Calculated properties

Formula; Space group; Theory; Shortest distance from Si to its first shell of neighbours [Å]; Longest distance from Si to its first shell of neighbours [Å]
monoclinic platinum palladium silicide (Pt₃PdSi₄); Pm; DFT-PBEsol; 2.415; 2.846
CoPt4Pd3Si8; Pm; DFT-r2SCAN; 2.307; 2.811
monoclinic tantalum vanadium molybdenum silicide (TaVMoSi₆); P2; DFT-PBE; 2.502; 3.260
Co4Ni4Si3Ge; Pm; DFT-PBE; 2.256; 2.766
monoclinic ordered Ge₀.₄Si₀.₆; Cm; DFT-PBE; 2.364; 2.442
Ge3SiO8; C2; DFT-r2SCAN; 1.622; 1.623
monoclinic ordered Sn₀.₅Si₀.₅O₂; P2₁/c; DFT-PBEsol; 1.743; 1.884
monoclinic ordered Si₀.₅Ge₀.₅; Cm; DFT (LDA); 2.331; 2.402
monoclinic titanium vanadium cobalt silicide (TiV₃Co₄Si₄); Pm; DFT-PBEsol; 2.219; 2.578
monoclinic ordered Ge₀.₅Si₀.₅O₂; P2₁/c; DFT-PBEsol; 1.761; 1.841
monoclinic cobalt nickel silicide (CoNiSi₄); C2/m; DFT-PBE; 2.298; 2.730
Si6C5Ge; Cm; DFT-PBEsol; 1.853; 2.259
monoclinic iridium cobalt nickel silicide (Ir₂CoNiSi₄); Pm; DFT-PBE; 2.314; 2.752
monoclinic ordered NiGe₀.₅Si₀.₅; P2₁; DFT-PBEsol; 2.335; 2.886
monoclinic ruthenium cobalt nickel silicide (RuCoNi₂Si₈); Cm; DFT-PBE; 2.313; 2.970
Ge3Si3N8; Pm; DFT-PBE; 1.729; 1.781